DFT results

Pt3CdNa4O8 (C2/m, #12)
functional: r²SCAN
enthalpy of formation: -1.2 eV/atom

CoAl6 (Cmcm)
functional: r²SCAN
enthalpy of formation: -0.2 eV/atom

Ag2Pd(NO2)4 (P21/c)
functional: r²SCAN
enthalpy of formation: -0.2 eV/atom

BiMgSrF (P4/nmm, #129)
functional: r2SCAN+rVV10
enthalpy of formation: -2.1 eV/atom

Ba2YCu2F11 (P32)
functional: r²SCAN
enthalpy of formation: -3.4 eV/atom

Al3Hf2Sc4N3 (C2/c, #15)
functional: r²SCAN
enthalpy of formation: -1.2 eV/atom

Zr2Cd (I4/mmm)
functional: r²SCAN
enthalpy of formation: -0.1 eV/atom

Zn2Pd9Y (P4/mmm, #123)
functional: r²SCAN
enthalpy of formation: -0.5 eV/atom

InAg2Mg2 (C2/c, #15)
functional: r²SCAN
enthalpy of formation: -0.2 eV/atom

Sn2GaMg3 (Cmmm, #65)
functional: r²SCAN
enthalpy of formation: -0.1 eV/atom

RuVP2 (Pmc21, #26)
functional: r²SCAN
enthalpy of formation: -0.7 eV/atom

BeNa4Cl6 (Cc, #9)
functional: r2SCAN+rVV10
enthalpy of formation: -2.0 eV/atom